Within TPSS, CaBaHfZrO6 (Pm, No. 6) (remark: doubtful: it includes the strain energy of another functional's geometry) is found to have an energy of mixing from CaBaHf2O6 and CaBaZr2O6 in the Amm2 structure of 0.638 meV/atom.